{"compound": "wurtzite AlN", "space_group": "P6₃mc, hexagonal", "system": "As_N, charge +1, spin 1/2, about C3v symmetry, nucleus: Al with 4 N at 1.86 to 1.93 Å, 4.77 Å from the atom with the most spin, mean of 3 alike", "method": "PBEsol on HSE06 geometries", "remark": "the isotropic part lacks core polarization", "a_iso(²⁷Al) [MHz]": 6.22, "²⁷Al dipolar hyperfine coupling b (A_∥ = a_iso + 2b) [MHz]": 1.67}
{"compound": "alpha-Al₂O₃", "system": "As_O, charge 0, spin 1/2, about C2 symmetry, nucleus: Al with 6 O at 1.86 to 1.97 Å, 4.72 Å from the atom with the most spin, mean of 2 alike", "method": "HSE06", "remark": "the isotropic part lacks core polarization", "a_iso(²⁷Al) [MHz]": 12.9, "²⁷Al dipolar hyperfine coupling b (A_∥ = a_iso + 2b) [MHz]": 1.39}